CrPd3Au (space group C2/c), no spin by DFT (PBEsol) -> average DOS within approximately ±0.2 eV of the Fermi level 1.037 states/eV per atom, ΔE vs. ferromagnetic start 442.7 meV per Cr atom
Ta₈In (space group I4/mmm) by DFT-LDA -> average DOS within approximately ±0.2 eV of the Fermi level 0.935 states/eV per atom
Ta₃Cr₅ (space group Cmmm) by HSE06 hybrid DFT -> average DOS within approximately ±0.2 eV of the Fermi level 0.463 states/eV per atom
Ir₃PtAl₄ (space group P2/m) by M06-SX -> average DOS within approximately ±0.2 eV of the Fermi level 0.231 states/eV per atom
TaNbSi3C5 (space group P3m1), -2% uniaxial strain along [1-100] by BEEF-vdW -> average DOS within approximately ±0.2 eV of the Fermi level 0.378 states/eV per atom, strain energy per atom 5.358 meV per atom, uniaxial stress (tension positive) -6.969 GPa
Hf2PtGe (space group P21/m) by r2SCAN meta-GGA -> average DOS within approximately ±0.2 eV of the Fermi level 0.548 states/eV per atom
NiSe₂ (space group C2/m) by BLYP -> average DOS within approximately ±0.2 eV of the Fermi level 0.548 states/eV per atom
NbWMoSe₆ (space group P3m1) by r2SCAN+rVV10 -> average DOS within approximately ±0.2 eV of the Fermi level 0.307 states/eV per atom, Voigt–Reuss–Hill shear modulus 32.88 GPa, VRH Young's modulus 80.95 GPa, elastic constant C11 179.7 GPa, elastic constant C12 49.46 GPa, elastic constant C13 13.39 GPa
AsSb (space group C2/m) by LDA (VWN) -> average DOS within approximately ±0.2 eV of the Fermi level 0.085 states/eV per atom
BaLa₂O₂ (space group I4/mmm), +1% (110) biaxial strain by r2SCAN meta-GGA (remark: doubtful: the average over energy may be far from the value at the Fermi level itself, and can even change the other way) -> average DOS within approximately ±0.2 eV of the Fermi level 0.870 states/eV per atom
Co₄Au₅In (space group P4/mmm) by HSE06 hybrid DFT (remark: doubtful: it relaxed to a cell whose proportions differ from the given one's by over 8%) -> average DOS within approximately ±0.2 eV of the Fermi level 0.331 states/eV per atom, DOS spin polarization near E_F -28.10 %, largest local spin magnetic moment μ_spin 2.498 μB
PtPdSb₄ (space group P4/mmm) by TM -> average DOS within approximately ±0.2 eV of the Fermi level 0.312 states/eV per atom